At the GGA-PBEsol level, a 2D slab of GaAl5Te2Se4 shows a hole mass (harmonic mean over directions) of 0.251 m_e. At the DFT-LDA level, GeSb2Se4 in R3m (remark: doubtful: the gap is so narrow that the bands may be inverted) shows a hole mass (harmonic mean over directions) of 0.140 m_e. At the PBE+D3(BJ) level, a 2D slab of Ga2TeSe in P6_3mc (2-layer slab) shows a hole mass (harmonic mean over directions) of 0.208 m_e. According to r²SCAN, a 2D slab of ZrSSe in P3m1 (3-layer slab) has a hole mass (harmonic mean over directions) of 0.243 m_e.